Computed values

SevenNet-l3i5 (machine-learned potential) predicts that orthorhombic BaSrO$_{4}$ (Pmmm) has an atomic volume of 17 Å³/atom.
MACE-MPA-0 (machine-learned potential) predicts that SrIn2SnO6 (R-3) has a G$_{H}$ of 43.25 GPa, a Hill-averaged Young's modulus of 111.2 GPa, an elastic modulus C$_{11}$ of 203.1 GPa, an elastic modulus C$_{12}$ of 79.43 GPa, an elastic modulus C$_{13}$ of 35.34 GPa and an elastic modulus C$_{33}$ of 116.3 GPa.
PBEsol gives tetragonal Mn$_{4}$Fe$_{3}$CoAl$_{4}$ (I4mm) a bulk modulus K of 192 GPa.
r²SCAN gives the Ga$_{\mathrm{Zn}}$ defect in ilmenite-type zinc metasilicate (R-3) (on 1 of 8 sublattice sites) a total spin magnetic moment of the cell of 1 Bohr magnetons.
MACE-MPA-0 (machine-learned potential) gives monoclinic Ba$_{2}$CuAuAs$_{2}$ (C2/m) a formation energy per atom of -0.8 eV atom⁻¹.
r²SCAN+rVV10 predicts that a neutral Hf-on-Ga antisite in Hf4InGa (P4/mcc) (24-atom cell) has a N(E) within ~0.4 eV of E$_{F}$ of 0.740 states/eV per atom.
r²SCAN predicts that a trigonal Au$_{5}$CuSn$_{6}$(10-10) slab (P-31m) (12.9 Å thick film) has a N(E) within ~0.2 eV of E$_{F}$ of 0.397 states/eV per atom.
r²SCAN predicts that the Cr$_{\mathrm{Ti}}$ defect (7-fold site) in tetragonal Ti$_{5}$Se$_{4}$ (I4/m) (on 1 of 15 sublattice sites) has an a-axis length of 9.645 Å, a lattice parameter c of 3.477 Å, an average nearest-neighbor distance at the 7-coordinate dopant site of 2.600 Å and an atomic volume change ΔΩ/Ω$_{0}$ of -1.280 %.
MS-PBEl predicts that monoclinic In$_{2}$AsSb (C2/m) (remark: doubtful: it includes the strain energy of another functional's geometry) has a formation energy per atom of 0.0 eV atom⁻¹.
PET-OMat-S (machine-learned potential) predicts that tetragonal CaCoSb$_{2}$ (P4/nmm) (remark: without LO-TO splitting) has an ω$_{max}$(Γ) of 226 cm^-1.
r²SCAN gives a tetragonal KAuC$_{2}$(110) slab (P4/mmm) (6.0 Å thick film) a surface formation energy of 0.2 J m-2.
r²SCAN gives a neutral O vacancy in TeO3 (P6322) (48-atom cell, O-rich) a defect formation enthalpy ΔH$_{f}$ of 2.1 eV.
PBEsol predicts that the Co$_{\mathrm{Ru}}$ defect in tetragonal RuRhNi$_{2}$Al$_{4}$ (P4/mmm) (on 1 of 4 sublattice sites) has a N(E) within ~0.4 eV of E$_{F}$ of 0.479 states/eV per atom, a spin polarization around the Fermi energy of -0.11 % and a maximum atom-resolved spin moment of 0.569 Bohr magnetons.
HSE06 predicts that an orthorhombic BeCdSe$_{2}$(100) slab (Pmn2$_{1}$) (5.8 Å thick film) has a calculated band gap of 3.1 eV.
MGGAC predicts that the (110) surface of PtPdCu2 (Fm-3m) (6.3 Å film) has a WF of 5.3 eV.
HSE06 predicts that the neutral V$_{\mathrm{W}}$ defect (site 3 of 4) in monoclinic W$_{4}$STe$_{7}$ (Pm) (24-atom supercell) has a calculated energy of the lowest unoccupied state relative to the highest occupied state of 0.138 eV.